Calculated properties

Crystal	Symmetry	System	Functional	Remark	Result
tetragonal Zr4AuAg	P4/mmm	-	PET-OMAD-S (machine-learned potential)	-	second-order elastic constant C44 64.72 GPa; Poisson's ratio (Hill) 0.380; longitudinal wave velocity of the polycrystalline aggregate 4.023 km s⁻¹; transverse wave speed cT in a polycrystalline solid 1.768 km s⁻¹; θD from the mean sound velocity 217.1 K
tetragonal CaY2As2	P4/mbm	(100) surface plane, slab thickness = 7.8 Å	optB88-vdW	doubtful: it includes the strain energy of another functional's geometry	surface energy per unit area 1.50 J m-2
tetragonal Fe6PtPdNi2	P4mm	-	r2SCAN meta-GGA	-	DOS near EF (about ±0.4 eV) 0.635 states/eV per atom; spin polarization P close to the Fermi level -60.77 %; maximum local spin moment 3.234 μ_B
Au5Ag2Zn5	C2/m	neutral Zn-on-Au antisite (next to 2 Ag, 3 Au and 7 Zn), 36-atom cell	r2SCAN+D4	doubtful	DOS near EF (about ±0.4 eV) 0.273 states/eV per atom
Cd2HgS2Te	I-4m2	(100) surface, 4.3 Å film	sX-LDA	-	ionization energy 5.87 eV
rhombohedral Mg4Rh2AuCu	R-3m	neutral vacant rhodium site (Va_Rh), simulation box of 32 atoms	AM05	-	DOS near EF (about ±0.4 eV) 0.402 states/eV per atom
Mo5Pt4	I4/mmm	-	MEAM (force field)	without LO-TO splitting	highest optical phonon frequency at Γ 335 cm-1
orthorhombic Cu2ZnGeS2Se2	Pmn21	(010) surface plane, slab thickness = 13.2 Å	HSE06 hybrid DFT	-	conduction band minimum below the vacuum level 3.84 eV
orthorhombic MgAuAg3	Cmcm	(010) surface plane, slab thickness = 10.4 Å	MS-PBEl	-	work function 4.07 eV
tetragonal MnFe2Pt	I4/mmm	(100) surface plane, slab thickness = 5.4 Å	HSE12s	not the ground state	calculated bandgap energy 0.00 eV
tetragonal SrMnP	P4/nmm	neutral vacant strontium site (Va_Sr), simulation box of 24 atoms	HSE06 hybrid DFT	-	DOS near EF (about ±0.4 eV) 0.330 states/eV per atom; spin polarization P close to the Fermi level -39.12 %; total spin moment per cell 17.55 μ_B; maximum local spin moment 2.476 μ_B
delta-Pd2Al3	P-3m1	Pb substituting for Pd, 8.33% Pb	r2SCAN meta-GGA	-	lattice parameter a 4.274 Å; c-axis length 5.195 Å; mean distance between the dopant and its 11 nearest neighbours 2.914 Å; change in average atomic volume 3.393 %
monoclinic AgCuO2	P21/c	(001) surface plane, slab thickness = 4.8 Å	PBEsol+D3	doubtful: it includes the strain energy of another functional's geometry	surface energy per unit area 1.33 J m-2
SbTeSe	P-1	-	PET-OMAD-S+D3(BJ) (machine-learned potential)	doubtful	cell volume per atom 26.4 Å³ per atom
NaCd4As3	R-3m	(11-20) surface, 11.1 Å film	r2SCAN meta-GGA	-	average nearest-neighbour interatomic distance 2.712 Å; vertical distance between the film's topmost and bottommost nuclei 9.549 Å; shortest interatomic distance 2.590 Å
tetragonal Cs2AlH4F	P4/mmm	-	SevenNet-l3i5 (machine-learned potential)	-	cell volume per atom 21.5 Å³ per atom
Mo3Si4	I4/mmm	neutral Si vacancy (10-fold site), 35-atom cell, Mo-rich	DFT (PBEsol)	-	energy of formation 2.11 eV
Mg3In2Ga	Cmmm	(010) surface, 20.4 Å film	SevenNet-l3i5 (machine-learned potential)	-	surface energy per unit area 0.46 J m-2
orthorhombic RbNbS3	Cmc21	(010) surface plane, slab thickness = 12.2 Å	HSEsol	-	ionization energy 5.05 eV
rhombohedral Sr3YRhO6	R-3c	manganese on the rhodium site (Mn_Rh), on 1 of 4 sublattice sites	TASK	-	total spin moment per cell 4 μ_B; maximum local spin moment 3.804 μ_B
orthorhombic Zr2TiN	Immm	(100) surface plane, slab thickness = 4.9 Å	r2SCAN+SOC	doubtful: it includes the strain energy of another functional's geometry	surface energy per unit area 2.27 J m-2
tetragonal Hf3TiC2N2	P4/mmm	neutral nitrogen on the carbon site (N_C) (next to 6 Hf), pure-element reservoirs, 32-atom supercell	PET-OMat-S (machine-learned potential)	-	energy of formation -1.66 eV
monoclinic MnZnF4	P21/c	(010) surface plane, slab thickness = 4.8 Å	HSE06 hybrid DFT	not the ground state	magnetic moment per atom 0.83 Bohr magnetons per atom
AsSCl	P3m1	-	HSE06+D3(BJ)	-	me* 0.45 m_e